Simulation summary

DFT-HSE06 run on baddeleyite-type HfO2, Ta-Al pair (TaHf–AlHf), charge -1, spin 1/2, about C1 symmetry, nucleus: Hf with 7 O at 2.04 to 2.27 Å, 3.45 Å from the atom with the most spin (remark: hardly checked against measurements for such a metal; the isotropic part lacks core polarization) finished: isotropic ¹⁷⁷Hf hyperfine coupling a = 7.23 MHz, axial ¹⁷⁷Hf hyperfine coupling b (A∥ = a + 2b) = 0.26 MHz